DFT results

- Nb₀.₇₅Cr₀.₂₅B₂ (P6/mmm), random alloy: r²SCAN mean abs. μ_spin in Cr spheres 2.55 μB